Computed values

formula  system  method  remark  quadrupole coupling C_Q of ¹⁷O [MHz]  field-gradient asymmetry η
amorphous InGaZnO4 quenched at 270 K/ps  O atom (bonded to 1 In, 1 Ga and 2 Zn at 1.90 to 2.17 Å), pristine, quenched model 2  r²SCAN  such values missed their lab check; a learned potential made the glass  2.81  0.87